First-principles data

When BaIn2Te2S2 (Cccm) is calculated with r2SCAN+rVV10, the Ba root mean square displacement (1D RMSD) at 298 K is 0.136 angstrom, the In root mean square displacement (1D RMSD) at 298 K is 0.129 angstrom, the Te root mean square displacement (1D RMSD) at 298 K is 0.129 angstrom and the S root mean square displacement (1D RMSD) at 298 K is 0.128 angstrom.

When Cd2Br3F (C2/m) (evaluated at temperature T = 300 K) is calculated with r2SCAN+rVV10, the intragranular κ_lat along the a axis (grain size 100 nm) is 0.56 W/m-K, the intragrain lattice thermal conductivity along b for a grain size of 100 nm is 2.1 W/m-K and the lattice thermal conductivity κ_L of an individual 100 nm crystallite along the c axis is 1.1 W/m-K.

We ran r2SCAN meta-GGA on Cu2CdSiSe4 (I-42m) and found that its piezoelectric stress coefficient e_33 maximized over crystal orientation is 0.17 C/m2, its maximum longitudinal piezoelectric strain coefficient is 2.4 pC/N, its largest shear piezoelectric strain coefficient is 5.2 pC/N, its magnitude of the piezoelectric charge constant under hydrostatic pressure is 0.0 pC/N, its longitudinal piezoelectric g constant maximised over direction is 23.8 mV m/N and its highest thickness coupling coefficient k_t² is 0.3 %.

When chalcopyrite cadmium tin diarsenide is calculated with r2SCAN+rVV10, the dω/dP of the highest-frequency phonon is 5.6 cm-1/GPa, the Grüneisen parameter γ_i of the highest-wavenumber mode is 1.41, the lowest mode Grüneisen constant from 50 cm-1 upwards is -0.6 and the bulk modulus B is 58 GPa.